First-principles data

Within r2SCAN, an O atom (bonded to 2 In and 2 Zn; 2.80 Å from the defect) at an O vacancy holding two H (charge 0; as two H on metals; the missing O was bonded to 2 In and 1 Zn; nearest metals In at 2.0 Å, In at 2.1 Å, Zn at 2.2 Å, Ga at 2.9 Å and Zn at 3.3 Å) in a-InGaZnO4 (cooling rate 3 K/ps) (remark: such values missed their lab check; a learned potential made the glass) is found to have a ¹⁷O quadrupolar coupling constant C_Q of -2.68 MHz and a η (EFG) of 0.66.